compound & symmetry & case & method & ionization energy [eV] \\
\hline
La$_2$ZnCrO$_6$ & R$\bar{3}$, rhombohedral & (11$\bar{2}$0) facet, 8.3 Å thick & HSE06 & 6.4 \\